With r2SCAN+rVV10, we obtain for NiCu6 (space group C2/m) (+1.5% uniaxial strain along [010]) an average volume per atom of 11 Å^3/atom.